Computed values

compound; system; theory; remark; result
Rh(CH2CHCH2)3 on Rh(111); -; rev-vdW-DF2; this method missed its lab check; energy of adsorption (negative = exothermic) -1.81 eV
SiH4 on Ir(111) with 1.9 hfac nm⁻² preadsorbed; 1.61 nm² cell, hfac: hexafluoroacetylacetonate; rev-vdW-DF2; "this method missed its lab check on clean surfaces; it may split as it lands"; energy of adsorption (negative = exothermic) -0.28 eV
HI(ad) on a Mo(110) slab preloaded with 2.3 C5H4Et groups per nm²; periodic surface cell of 1.75 square nanometres; r²SCAN+rVV10//rev-vdW-DF2; "the same calculation in rev-vdW-DF2 missed its lab check on clean surfaces; an adsorbed state may be short-lived; only a state on top of the layer, and a chemisorbed one may have been missed"; energy of adsorption (negative = exothermic) -0.32 eV
ZnEt2 adsorbed on bare zinc-blende ZnS(110); not dissociated, surface concentration 0.82E14 cm-2; HSE06-D3//r²SCAN+rVV10; the same calculation in r2SCAN+rVV10 missed its lab check; adsorption energy, defined as E(adsorbate/surface) − E(surface) − E(free adsorbate) -1.14 eV
Si2Cl6 adsorbed on the Si-terminated (10-12) face of TaSi2 after preadsorption of 2.6 N(CH3)2 species per nm²; periodic surface cell of 1.53 square nanometres; RPBE//rev-vdW-DF2; the same calculation in rev-vdW-DF2 missed its lab check on clean surfaces; "energy of adsorption (negative = exothermic) 0.32 eV; change in adsorption energy relative to the clean surface (positive = weaker binding) -0.09 eV"
SiH3CH3 on Ni/Si-terminated NiSi(111) in the presence of preadsorbed CH3 (5.2 × 10¹⁴ cm⁻²); periodic surface cell of 1.16 square nanometres; r²SCAN+rVV10//rev-vdW-DF2; the same calculation in rev-vdW-DF2 missed its lab check on clean surfaces; "energy of adsorption (negative = exothermic) -0.27 eV; change in adsorption energy relative to the clean surface (positive = weaker binding) 0.15 eV"
CF4 adsorption on Ge(100)-2×1 with a single H on each atom of every dimer; not dissociated, surface concentration 0.78E14 cm-2; HSE06-D3//r²SCAN+rVV10; not checked against measurements; adsorption energy, defined as E(adsorbate/surface) − E(surface) − E(free adsorbate) -0.15 eV
TiCl4 adsorbed on the Si/Ti-terminated Ti5Si3(0001) surface; -; optB88-vdW//rev-vdW-DF2; "the same calculation in rev-vdW-DF2 missed its lab check; the program warned about an electronic state"; "energy of adsorption (negative = exothermic) -2.77 eV; formation energy, ΔE_form, using solid Ti, HCl gas and H2 gas as references -7.84 eV"
CH3Br adsorbed on Al-terminated D023-ZrAl3(110); -; rev-vdW-DF2; this method missed its lab check; "energy of adsorption (negative = exothermic) -0.43 eV; energy of formation from CH4(g), HBr(g) and H2(g) 0.33 eV"
atomic F adsorbed on Si-terminated IrSi(011) (axes b < a < c) precovered with 5.1 F per nm²; 1.57 nm² cell; rev-vdW-DF2; "this method missed its lab check on clean surfaces; the surface itself rearranges; the layer rearranges into a higher form than its reference, and a lower one may exist; an adsorbed state may be short-lived"; "energy of adsorption (negative = exothermic) -4.03 eV; change in adsorption energy relative to the clean surface (positive = weaker binding) 1.49 eV"
trisilylamine adsorbed on fluorinated anatase TiO2(101), with 5.2 terminal F and 5.2 bridging F per nm²; not dissociated, surface concentration 0.86E14 cm-2; r²SCAN+rVV10; "not checked against measurements; the gap nearly closes, so it's sensitive to the cell and method; at best metastable, as a reacted form is lower in r2SCAN+rVV10"; adsorption energy, defined as E(adsorbate/surface) − E(surface) − E(free adsorbate) -0.41 eV
adsorbed MoO2Br2 on Si-terminated Mo3Si(110) carrying 7.4 pre-adsorbed Br per nm²; periodic surface cell of 1.35 square nanometres; r²SCAN+rVV10//rev-vdW-DF2; the same calculation in rev-vdW-DF2 missed its lab check on clean surfaces; energy of adsorption (negative = exothermic) -0.44 eV
SiMe4 adsorbed on bare Pt(111); not dissociated, surface concentration 0.94E14 cm-2; vdW-DF2; the same calculation in r2SCAN+rVV10 missed its lab check; adsorption energy, defined as E(adsorbate/surface) − E(surface) − E(free adsorbate) -0.46 eV
cyclo[C(CH3)CH2CH2CH2CH](ads) on HfSi(210) (Si-terminated, axis convention b < c < a); -; r²SCAN+rVV10//rev-vdW-DF2; the same calculation in rev-vdW-DF2 missed its lab check; "energy of adsorption (negative = exothermic) -1.00 eV; formation energy relative to CH4(g) and H2(g) 4.94 eV"
adsorbed TiBr4 on Al-terminated Al3Ti(110) carrying 17.1 pre-adsorbed H per nm²; periodic surface cell of 1.4 square nanometres; r²SCAN+rVV10//rev-vdW-DF2; "the same calculation in rev-vdW-DF2 missed its lab check on clean surfaces; the search may have missed a lower arrangement of the layer"; energy of adsorption (negative = exothermic) -1.64 eV
CH3OH adsorbed on Ru(10-15) precovered with 8.9 CO per nm²; 1.35 nm² cell; rev-vdW-DF2; "this method missed its lab check on clean surfaces; the search may have missed a lower arrangement of the layer"; "energy of adsorption (negative = exothermic) -0.96 eV; change in adsorption energy relative to the clean surface (positive = weaker binding) 0.06 eV"
SiMe4 adsorbed on a free monolayer of WSe2; not dissociated, surface concentration 0.66E14 cm-2; RPBE-D3//r²SCAN+rVV10; not checked against measurements; adsorption energy, defined as E(adsorbate/surface) − E(surface) − E(free adsorbate) -0.46 eV
AlH(CH3)2 adsorbed on Al-terminated θ-CuAl2(001) precovered with 6.8 I per nm²; 1.46 nm² cell; RPBE//rev-vdW-DF2; "the same calculation in rev-vdW-DF2 missed its lab check on clean surfaces; the surface itself rearranges; an adsorbed state may be short-lived"; energy of adsorption (negative = exothermic) -0.02 eV
N2 adsorbed on fluorinated rutile SnO2(110) with 4.7 terminal and 4.7 bridging F per nm²; not dissociated, surface concentration 0.78E14 cm-2; RPBE-D3//r²SCAN+rVV10; "not checked against measurements; depends on the slab's thickness"; adsorption energy, defined as E(adsorbate/surface) − E(surface) − E(free adsorbate) -0.12 eV
Mo(PF3)6 adsorbate on tetragonal MoSi2(112) (Si termination) precovered with CH3 at 3.6 nm⁻²; periodic surface cell of 1.65 square nanometres; rev-vdW-DF2; this method missed its lab check on clean surfaces; "energy of adsorption (negative = exothermic) -0.54 eV; change in adsorption energy relative to the clean surface (positive = weaker binding) -0.03 eV"
Hf(NMe2)4 adsorbed on diamond(111), with one H on each top C atom; coverage 1.14 per nm², intact; ωB97M-V//r²SCAN+rVV10; not checked against measurements; adsorption energy, defined as E(adsorbate/surface) − E(surface) − E(free adsorbate) -0.90 eV
SiH2Cl2 adsorbed on Si-terminated NiSi2(111) precovered with 5.2 CH2CHCH2 per nm²; 1.15 nm² cell; rev-vdW-DF2; "this method missed its lab check on clean surfaces; the surface itself rearranges; the layer has a lower arrangement that the search missed; the search may have missed a lower arrangement of the layer"; "energy of adsorption (negative = exothermic) -0.38 eV; change in adsorption energy relative to the clean surface (positive = weaker binding) -0.02 eV"
CH4 on H-covered GaN(0001) where H occupies 3/4 of the top-layer Ga atoms; not dissociated, surface concentration 0.95E14 cm-2; r²SCAN+rVV10; "not checked against measurements; the slab has an unscreened polarization field"; adsorption energy, defined as E(adsorbate/surface) − E(surface) − E(free adsorbate) -0.36 eV
AlI3 on Al/Co-terminated CoAl(110) with 6.6 preadsorbed Cl atoms/nm²; periodic surface cell of 0.91 square nanometres; RPBE//rev-vdW-DF2; "the same calculation in rev-vdW-DF2 missed its lab check on clean surfaces; the layer rearranges into a higher form than its reference, and a lower one may exist"; energy of adsorption (negative = exothermic) 0.30 eV